crystal	space group	system	method	remark	result
InGaZnO4 (space group R3m) doped with 3.1×10²¹ cm⁻³ Lu on 25% of the Zn sites	-	Ga and Zn on separate crystal planes, periodically arranged neutral dopants, cell fixed to the undoped r2SCAN one, spin-orbit interaction omitted	HSE06 on r2SCAN geometries	this method missed its lab check	computed Eg(charged) − Eg(neutral) for the undoped host with as many extra electrons in jellium -0.244 eV; upward shift of the absorption onset energy (pristine host, same electron density, uniform neutralising background) 1.878 eV; optical effective mass for the same electron doping modelled by a uniform neutralising background instead of dopants 0.610 m0; bare plasma frequency ωp of the dopant-free host with equally many electrons in jellium 2.63 eV
zinc-blende gallium monophosphide	F-43m	Ge atom occupying a Ga lattice site	r²SCAN	-	number of unpaired electrons per defect of charge +1 0.0; number of unpaired electrons per defect of charge 0 1
surface step Al(C2H5)3* + RuCl4* → Al(C2H5)3Cl* + RuCl3* on the aluminum-terminated (100) face of RuAl	-	-	harmonic transition-state theory on rev-vdW-DF2	this method missed its lab check on barriers; close to its periodic image, so may depend on the cell's size; only an estimate, as no saddle converged	log10 of the forward rate coefficient in s⁻¹ per surface site at 200 °C, for unit coverages of the reactants 9.0; log10 of the forward rate coefficient in s⁻¹ per surface site at 300 °C, for unit coverages of the reactants 9.7; log10 of the forward rate coefficient in s⁻¹ per surface site at 400 °C, for unit coverages of the reactants 10.2
the gas-phase ion-pair formation e⁻ + V(O)Me → VMe⁺ + O⁻ + e⁻	-	-	ωB97M-V//ωB97X-D3(BJ)	not checked against measurements; unsure, as CCSD(T) disagrees; a structure keeps a stray imaginary mode	thermochemical reaction threshold ΔE(0 K) 11.44 eV
wurtzite cadmium(II) selenide	-	Co atom occupying a Cd lattice site	r2SCAN+rVV10 with HSE06 band edges	a charge may not be stable; this method missed its lab check	highest stable charge state 1 e; lowest stable charge state q 0.00 e
gaseous AlH2	-	-	PBE0-D3(BJ)	-	interatomic distance between the central aluminum atom and the hydrogen atom of the ligand 1.601 Å; IAO charge on the central Al 0.43 e; net Bader charge on the Al center 1.45 e
c(4×4)β reconstruction of clean GaAs(001)	-	reaction Al(CH3)3(g) → Al(CH3)2* + CH3* (dissociative adsorption) at the two atoms of one dimer (bare As and bare As), central dimer of the block, 1.28 nm² surface cell	RPBE//r2SCAN+rVV10	not checked against measurements	pre-reaction adsorption energy, negative when bound 0.12 eV; reaction energy with the separated reactants as the zero of energy, to the product 0.08 eV
the reaction Ta(C2H5)F4* + H* → TaF4* + C2H6* on Al-terminated Al3Ta(110)	-	-	harmonic transition-state theory on r2SCAN+rVV10//rev-vdW-DF2	the same calculation in rev-vdW-DF2 missed its lab check on barriers; a lower minimum lies just before the saddle	log10 of the forward rate coefficient in s⁻¹ per surface site at 200 °C, for unit coverages of the reactants 8.0; log10 of the forward rate coefficient in s⁻¹ per surface site at 300 °C, for unit coverages of the reactants 8.9; log10 of the forward rate coefficient in s⁻¹ per surface site at 400 °C, for unit coverages of the reactants 9.6